* NaRhO3 in R-3: r2SCAN highest magnetic moment on any atom 0.78 Bohr magnetons, volume magnetization μ<sub>0M</sub> 0.00 T, min(E<sub>non</sub>-FM) − E<sub>FM</sub> -15 meV per magnetic atom